Calculated properties

| Formula | Symmetry | Case | Method | Remark | Result |
|---|---|---|---|---|---|
| a single C adatom on bare TaC(100) | - | - | RPBE | the same calculation in r2SCAN+rVV10 missed its lab check on barriers | hopping diffusion barrier in the easiest direction 0.944 eV |
| a-TiO2 slab with 4.1 surface OH per nm² | - | tricarbonyl(2,3-dimethylbutadiene)ruthenium adsorbed, cell footprint 1.46 nm² | transition-state theory on ωB97M-V//r2SCAN+rVV10 | not checked against measurements; its electronic state is in doubt; one patch of a glass that a learned potential made | Arrhenius activation energy of molecular desorption (250 °C) 0.95 eV; log10 of the rate constant of molecular desorption in s⁻¹ (150 °C) 6.8; log10 of the rate constant of molecular desorption in s⁻¹ (250 °C) 9.0; log10 of the rate constant of molecular desorption in s⁻¹ (350 °C) 10.5; log10 of the rate constant of molecular desorption in s⁻¹ (450 °C) 11.5 |
| otherwise H-covered Si(001)-2×1 | - | reaction GeH3* + H* → GeH2* + H2(g) (elimination from an adsorbed fragment; the group's H leaves with the other site's H) at neighbouring atoms of two dimers in one row (Si-GeH3 and Si-H), 2.36 nm² cell | RPBE//r2SCAN+rVV10 | not checked against measurements | reaction energy (to the separated products) 0.90 eV; reaction energy (to the adsorbed products, before desorption) 0.95 eV; desorption energy of the gaseous product -0.06 eV |
| low-density a-InGaZnO4 (ρ = 5.53 g/cm³) | - | Ga atom (bonded to 4 O; 3.52 Å from the defect) at an O vacancy holding two H (charge +2; as one H on metal and a hydroxyl; the missing O was bonded to 1 In and 2 Ga; nearest metals Ga at 1.7 Å, In at 2.2 Å, Ga at 2.5 Å, Zn at 3.0 Å and Ga at 3.5 Å) | LAK on r2SCAN geometries | such values missed their lab check; a learned potential made the glass | quadrupole coupling C_Q of ⁷¹Ga 12.7 MHz |
| hydroxylated monoclinic ZrO2(-111), with 4.5 bridging OH per nm² | - | Si atom (in C4H12NSi; bonded to 2 H and N, and to O of the surface) of the adsorbed product of the step O-H* + SiH2(NEt2)2 → O-SiH2(NEt2)* + HNEt2, coverage 0.75 per nm² | PBEsol ΔSCF on r2SCAN+rVV10 geometries | not checked against measurements; the product may have lower forms | core-level Si 2p3/2 binding-energy shift (relative to Si bonded to 2 H and 2 N in gaseous SiH2(NEt2)2) -0.06 eV |
| Mn substituting for Al at the Σ3 (111)[1-10] symmetric tilt grain boundary in CsCl-type NiAl | - | 7.04 solute atoms per nm² | LDA + Landauer transport | the same calculation in r2SCAN missed its lab check on pure metals' clean boundaries; what a magnetic solute adds depends strongly on the functional; may not be converged | specific resistance added to the clean boundary's 0.703 fΩ m²; specific resistance 1.38 fΩ m²; mean electron reflection probability 60.0 %; Landauer conductance per area 0.4345 ×10¹⁵ S/m² |
| aqueous-phase [In(NO3)(H2O)5]2+ | - | octahedral, singlet, ligand bound by 1 O; ligand, in any protonation state: nitrate | ωB97M-V/SMD//B3LYP-D4 with no outer waters | - | HOMO energy -10.963 eV; LUMO energy (may be a diffuse state) -0.152 eV; continuum solvation energy -1092.8 kJ/mol; dipole moment (about the center of mass) 23.43 D |
| wurtzite Al0.75Sc0.25N with Zn on 8.33% of the cation sites and Zr on 8.33% of the cation sites | - | stress-free, one quasi-random Al28Sc12Zr4Zn4N48 cell | r2SCAN+rVV10 | - | effective coordination number of Al 3.9; mean bond length of Al 1.903 Å; effective coordination number of Zr 4.0; mean bond length of Zr 2.059 Å; effective coordination number of Sc 4.0; mean bond length of Sc 2.084 Å |
| gas-phase dissociation TiCp(OH)3 → Ti(OH)3 + Cp | - | - | ωB97M-V//ωB97X-D3(BJ) | not checked against measurements | bond dissociation energy at 0 K 2.78 eV |
| bcc Mo grain boundary (symmetric tilt, Σ19, GB plane (116), rotation axis [1-10]) | - | - | PBEsol | the same calculation in r2SCAN missed its lab check | grain boundary energy 2.120 J/m² |
| gas-phase dissociative attachment (e + TiO(OH)2 → OH⁻ + TiO(OH)) | - | - | CCSD(T)//ωB97X-D3(BJ) | not checked against measurements; some of this molecule's thresholds have a large triples correction | thermochemical threshold energy at 0 K 3.75 eV |
| Dy-doped rocksalt GaN with 25% of the cation sites substituted | - | σ = 0, single SQS configuration, Ga36Dy12N48 | LDA | the same calculation in r2SCAN+rVV10 missed its lab check | energy relative to the wurtzite phase 511.1 meV per formula unit |
| GaN | - | point defect Na_{Ga}, charge 0, spin 1, about Cs symmetry, nucleus: Ga with 4 N at 1.93 to 1.94 Å, 1.94 Å from the atom with the most spin, mean of 2 alike, the lower in isotropic coupling's size of 2 such | r2SCAN on HSE06 geometries | - | quadrupole coupling eQVzz/h of ⁶⁹Ga 13.3 MHz; net spin on the atom (in its Voronoi cell) -0.008 electrons |
| gaseous Sn(OH) | - | name: hydroxotin | binary-encounter-Bethe (BEB) theory on Hartree-Fock orbitals with an ωB97M-V threshold | not checked against measurements | peak total electron-impact ionization cross section 6.27 Å²; electron energy at the peak of the ionization cross section 59 eV |
| a single Cu adatom at a close-packed step, with Ti in every second site of its edge, of Cu(100) | - | - | RPBE | the same calculation in r2SCAN+rVV10 missed its lab check on metal adatoms; the added element's arrangement is assumed | adsorption energy at the step's foot, from the free atom (negative if bound) -2.987 eV |
| the gas-phase reaction BiMe2I → BiMe2 + I | - | - | a collision-limit estimate on ωB97M(2)//PBE0-D3(BJ) | not checked against measurements | log10 of an upper bound on the high-pressure rate constant in s⁻¹ (200 °C) -8.5; log10 of an upper bound on the high-pressure rate constant in s⁻¹ (300 °C) -4.2; log10 of an upper bound on the high-pressure rate constant in s⁻¹ (400 °C) -1.2 |
| beta-N4Si3 | - | C_{N}-Ge_{Si} pair, charge 0, spin 1/2, on the N site with 3 Si at a mean 1.73 Å, about Cs symmetry, nucleus: N with 3 Si at 1.73 Å, 2.85 Å from the atom with the most spin, mean of 2 alike | r2SCAN on HSE06 geometries | in a test radical the isotropic part was over 25% off the all-electron value | isotropic ¹⁴N hyperfine coupling a 2.76 MHz; axial ¹⁴N hyperfine coupling b (A∥ = a + 2b) 1.01 MHz |
| substrate-free cubic CeO2 film (Fm-3m fluorite phase, (110) orientation, 8 cation layers) | - | 4 H2O(ads) per side per cell, cell area 42 Å² | one-shot HSE06 on r2SCAN+rVV10 orbitals and geometries | this method missed its lab check; sensitive to the arrangement of H; the k-mesh can miss a band edge | ionisation energy (from the bulk band edge, mean of both faces) 7.21 eV |
| nitrogen incorporated in place of oxygen in an amorphous oxide of In, Ga and Zn in the atomic ratio 10:1:1 | - | O site originally coordinated by Ga (1.84 Å) and two In (2.04 and 2.14 Å) | HISS | a learned potential made the glass; not checked against measurements, and a related check on crystals missed; a single hole may be bound too weakly; one site in one model | transition level below conduction band (+1/0) 1.13 eV; transition level below conduction band (0/-1) 0.99 eV; transition level above valence band (+1/0) 1.78 eV; transition level above valence band (0/-1) 1.92 eV |
| Al3Ru2 | I4/mmm, tetragonal | randomly placed Ru vacancies, 3.0 defects per 100 lattice sites, i.e. 8% of the Ru sublattice | PBEsol | - | density 6.62 g/cm³; volume change from the perfect crystal with as many sites (uncertain by 0.5 points or more) -0.3 % |
| beta-Ga2O3 | C2/m | Mg on Ga's site next to interstitial H, charge +1, spin 1/2, on the Ga site with 6 O at a mean 2.00 Å, about C1 symmetry, nucleus: Ga with 6 O at 1.93 to 2.11 Å, 2.11 Å from the atom with the most spin | HSE06 | the isotropic part lacks core polarization | isotropic ⁶⁹Ga hyperfine coupling a -38.3 MHz; axial ⁶⁹Ga hyperfine coupling b (A∥ = a + 2b) -0.36 MHz |
| an extra Zn atom in amorphous SiO2 of low density | - | charge 0, mean over cells | r2SCAN | the glass is a bond-switching model | Bader charge of Zn (at the transition state of migration) 0.09 e; net spin moment (at the transition state of migration) 0 μB; distance from Zn to its nearest atom (at the transition state of migration) 2.88 Å; strain energy of the glass (at the transition state of migration) 0.04 eV |
| ferroelectric orthorhombic (Pca2_1) ZrO2 with 3.12% uncompensated oxygen vacancies (per O site) | - | (001) thin film biaxially strained by 0%, Zr32O62 simulation cell, single-domain state, x_1 along the long axis, x_3 along P measured from fluorite | PBEsol | not checked against measurements | elastic constant C11 361 GPa; elastic constant C22 357 GPa; elastic constant C33 324 GPa; elastic constant C23 117 GPa; elastic constant C13 111 GPa; elastic constant C12 148 GPa |
| P2Rh2Sr | I4/mmm, tetragonal | r2SCAN-relaxed structure | HSE06 | - | ballistic conductance per area (across the (001) plane) 0.469 ×10¹⁵ S/m²; ballistic conductance per area (across the (100) plane) 0.498 ×10¹⁵ S/m²; ballistic conductance per area (across the (110) plane) 0.506 ×10¹⁵ S/m²; ballistic conductance per area (across the (101) plane) 0.505 ×10¹⁵ S/m²; ballistic conductance per area (across the (111) plane) 0.511 ×10¹⁵ S/m² |